{"compound": "gaseous WHEt5", "system": "name: pentaethylhydridotungsten", "method": "ωB97M-V without VV10//ωB97X-D3(BJ)", "molecular dipole moment [D]": 1.13}
{"compound": "gaseous PtH(CH3)2F", "method": "ωB97X-D3(BJ)", "molecular dipole moment [D]": 3.85}
{"compound": "gaseous Pt(NH2)3Cp", "method": "ωB97X-D3(BJ)", "remark": "a ground state's spin is unsure", "molecular dipole moment [D]": 3.03}
{"compound": "gaseous Ti(NH2)CpCl2", "method": "ωB97X-D3(BJ)", "molecular dipole moment [D]": 4.64}